Computed values

At the an optimally tuned hybrid (PBE-based) level, SrCu2GeS4 (I-42m) shows a Wannier spread Ω of the orbital used for tuning of 0.65 Å².